DFT results

Q: What does DFT-HSE06 give for orthorhombic CsB2As4 (I222, #23)?
A: The calculated energy gap is 1.38 eV.

Q: What does r2SCAN+rVV10 give for tetragonal CdSnBi2 (P-4m2, #115)?
A: The atomic volume is 30.3 Å³/atom.

Task: estimate the DFT-r2SCAN result for the (011) surface of Ti3ON (Imm2).
Answer: E_surf 2.11 J/m^2

Task: estimate the DFT-r2SCAN result for tetragonal GaGe2Si4As (I-42m, #121).
Answer: calculated density 3.90 g/cc, decomposition energy (negative if stable) 120 meV per atom and E_coh per atom 4.01 eV atom⁻¹